DFT results

Compound	System	Method	Remark	Cu 2p3/2 core-level binding energy relative to E_F (calibrated against one experimental peak) [eV]	Cu 2p3/2 CLS relative to the substrate component [eV]	Initial-state term of ΔE_B(Cu 2p3/2) relative to the substrate line [eV]	Core-hole screening contribution to the Cu 2p3/2 BE shift relative to the substrate signal [eV]
adsorbate-free Cu(111)	surface Cu atom (bonded to 9 Cu, and to Si of the adsorbate; 0.1 Å above the adsorbate-free surface's top heavy atom) beside reacted Si2Cl6 (split into Cl5Si2 (on Cu) and Cl (on Cu)), coverage 1.14 per nm²	r2SCAN ΔSCF on r2SCAN+rVV10 geometries	its lab check passed, but had no case like this; other products may be lower	932.64	-0.16	-0.25	0.09